Simulation summary

With r²SCAN+rVV10 on rev-vdW-DF2 geometries, we obtain for an ordered monolayer of the phosphonic acid C12H24F3O3P (R-PO(OH)2 → RPO3H* + ½ H2, R = 12,12,12-trifluorododecyl) on bare RuAl(110) (remark: this kind of calculation missed its lab check; r2SCAN+rVV10's magnetism here may be an artefact) a coverage Γ with the lowest energy per adsorbed molecule (3.19 or 3.99) of 3.19 molecules/nm². Calculations on an ordered monolayer of the carboxylic acid C7H6O2 (R-COOH → RCOO* + ½ H2, R = phenyl) on adsorbate-free NiAl(110) with BEEF-vdW on rev-vdW-DF2 geometries (remark: this kind of calculation missed its lab check) yield a coverage Γ with the lowest energy per adsorbed molecule (3.46 or 4.33) of 4.33 molecules/nm². Calculations on an ordered monolayer of C6H6O (R-OH → RO* + H*, R = phenyl, H* on a surface anion) on adsorbate-free α-Al2O3(1-102) with rev-vdW-DF2 (remark: this kind of calculation missed its lab check) yield a coverage Γ with the lowest energy per adsorbed molecule (2.74 or 4.11) of 2.74 molecules/nm². Calculations on an ordered monolayer of the carboxylic acid C13H26O2 (R-COOH → RCOO* + ½ H2, R = dodecyl) on unmodified platinum (111) with optB88-vdW on rev-vdW-DF2 geometries (remark: this kind of calculation missed its lab check) yield a grafting density giving the lowest per-molecule energy (of 3.75, 4.28 and 5) of 4.28 molecules/nm². With rev-vdW-DF2, we obtain for an ordered monolayer of the thiol C10H5F17S (R-SH → RS* + ½ H2, R = 1H,1H,2H,2H-perfluorodecyl) on unmodified rhodium (111) (remark: this kind of calculation missed its lab check) a grafting density giving the lowest per-molecule energy (of 2.3, 2.68 and 3.22) of 2.68 molecules/nm². With optB88-vdW on rev-vdW-DF2 geometries, we obtain for an ordered monolayer of the phosphonic acid C4H11O3P (R-PO(OH)2 → RPO3H* + H*, R = butyl, H* on a surface anion) on bare β-Ga2O3(010) (remark: this kind of calculation missed its lab check; at one density or more, protons moved, so the layer isn't quite the equation's product; at one density or more, includes a rearrangement of the surface) a grafting density giving the lowest per-molecule energy (of 1.46, 2.91 and 4.37) of 1.46 molecules/nm². With rev-vdW-DF2, we obtain for an ordered monolayer of the amine C4H11N (R-NH2 → RNH2*, R = butyl) on bare rutile TiO2(110) (remark: this kind of calculation missed its lab check; sensitive to the slab's thickness; at one density or more, not every molecule is bonded to the surface) a grafting density giving the lowest per-molecule energy (of 2.61, 3.49 and 5.23) of 2.61 molecules/nm². Calculations on an ordered monolayer of the carboxylic acid C11H5F17O2 (R-COOH → RCOO* + ½ H2, R = 1H,1H,2H,2H-perfluorodecyl) on bare CoSi2(111), ending in a Si-Co-Si trilayer with BEEF-vdW on rev-vdW-DF2 geometries (remark: this kind of calculation missed its lab check) yield a grafting density giving the lowest per-molecule energy (of 2.34, 2.73 and 3.28) of 3.28 molecules/nm².